Calculated properties

The band of the bend of OH bonded to Ga and In (the 4th highest in wavenumber of 4 such; one mode per cell) at the reacting site before the step O-H* + O-AlCl2* → (O)2AlCl* + HCl (earlier: AlCl3 monomer binds at O-H and loses Cl as HCl) on amorphous InGaZnO4 slab bearing 6.9 OH per square nanometer of surface (1.2 nm² cell) was studied in PBEsol (remark: not checked against measurements; one small patch, and a learned potential made the glass; other bonds also changed, which the equation doesn't show), where its infrared intensity (per cell, field normal to the surface) equals 0.5 km/mol.

Within PBEsol, the band of the O-H stretch of weakly hydrogen-bonded OH bonded to Si (the 3rd highest in wavenumber of 3 such; one mode per cell) at the reacting site after the step Hf-O-H* + HfCl4 → Hf-O-HfCl3* + HCl (earlier: HfCl4 binds at O-H and loses Cl as HCl, then H2O replaces the grafted group's Cl with OH, releasing HCl (three times)) on hydroxylated α-cristobalite SiO2(101) (single silanols, 4.9 OH/nm²) (1.6 nm² cell) (remark: not checked against measurements; the product may have lower forms) is found to have an infrared intensity (per cell, field normal to the surface) of 310 km/mol.

The band of the Si-N stretch of NH2 bonded to Hf and Si (mixed with the motion of the slab's own bonds; 5 modes per cell) at the reacting site before the step N-HfCl3* + NH3 → N-HfCl2(NH2)* + HCl (earlier: HfCl4 binds at N-H and loses Cl as HCl) on β-Si3N4(0001) with 6.0 NH2/nm² and 6.0 NH/nm² (1.5 nm² cell) was studied in PBEsol (remark: not checked against measurements), where its infrared intensity (per cell, field normal to the surface) equals 120 km/mol.

Within rev-vdW-DF2, the band of the bend of OH bonded to two Hf (the highest in wavenumber of 3 such; one mode per cell) at the reacting site after the step O-H* + HfBr4 → O-HfBr3* + HBr on hydroxylated monoclinic HfO2(-111) slab carrying 2.3 bridging and 2.3 terminal OH groups per square nanometer (1.3 nm² cell) (remark: not checked against measurements; the product may have lower forms) is found to have an infrared intensity (per cell, field normal to the surface) of 0.5 km/mol.

Within r2SCAN+rVV10, the band of the C-H stretch of CH3 bonded to N (the lower in wavenumber of 2 such; 3 modes per cell) at the reacting site after the step Hf(NMe2)4 → Hf(NMe2)3* + NMe2* on Ir(111) (clean) (1.0 nm² cell) (remark: not checked against measurements; the product may have lower forms) is found to have an infrared intensity (per cell, field normal to the surface) of 0.5 km/mol.

The band of the bend of SiH bonded to three Si (4 modes per cell) at the reacting site after the step AsH3(g) → AsH2* + H* (at two bonded surface atoms (bare Ge and bare Ge)) on otherwise hydrogen-terminated Si(110) surface (1.3 nm² cell) was studied in PBEsol (remark: not checked against measurements; the product may have lower forms), where its infrared intensity (per cell, field normal to the surface) equals 1.3 km/mol.

The band of the bend of CH bonded to two C and Ru (the 5th highest in wavenumber of 6 such; 2 modes per cell) at the reacting site after the step RuCp2 → Ru(C5H5)* + C5H5* on Mo(110) (clean) (1.1 nm² cell) was studied in rev-vdW-DF2 (remark: not checked against measurements; the product may have lower forms), where its infrared intensity (per cell, field normal to the surface) equals 0.0 km/mol.

The band of the C-H stretch of CH bonded to two C and Ru (4 modes per cell) at the reacting site after the step O-H* + Ru(EtCp)2 → O-Ru(EtCp)* + EtCpH on hydroxylated α-Al2O3(0001), with 15.3 bridging OH per nm² (1.4 nm² cell) was studied in r2SCAN+rVV10 (remark: not checked against measurements; the product may have lower forms), where its infrared intensity (per cell, field normal to the surface) equals 3.5 km/mol.

The band of the Ge-S stretch of SH bonded to Ge (4 modes per cell) on Ge(100)-(2×1), with one SH and one H on each dimer, and every SH on the same side of the row (1.3 nm² cell) was studied in r2SCAN+rVV10 (remark: not checked against measurements), where its infrared intensity (per cell, field normal to the surface) equals 21 km/mol.

Within rev-vdW-DF2, the band of the symmetric Ru-O stretch of O bonded to Hf and two Ru (one mode per cell) at the reacting site after the step HfCl4 → HfCl3* + Cl* on (2×2)-O/Ru(0001), 0.25 ML in hcp hollow sites (1.0 nm² cell) (remark: not checked against measurements; the product may have lower forms) is found to have an infrared intensity (per cell, field normal to the surface) of 15 km/mol.